DFT results

silicon carbide (P63mc), Ta_Si at the Si core of the basal-plane 90° Shockley partial dislocation, 4H polytype, Burgers vector 1/3⟨1-100⟩, line along ⟨11-20⟩, glide plane (0001), core structure: glide set, with the double-period reconstruction, one defect per 12.3 Å of line by r2SCAN meta-GGA (remark: not checked against measurements) => ε(+1/0) − E_VBM,bulk at the core 1.61 eV, charge transition level ε(+1/0) in the bulk, relative to the VBM 2.18 eV
silicon (Fd-3m), Si-site Zn impurity at the 30-degree Shockley partial dislocation, Burgers vector 1/6⟨112⟩, line along ⟨110⟩, glide plane (111), core structure: glide set, with its core atoms paired along the line, one defect per 15.4 Å of line by HSE06 on r2SCAN geometries (remark: not checked against measurements) => charge transition level ε(-1/-2) in the bulk, relative to the VBM 0.65 eV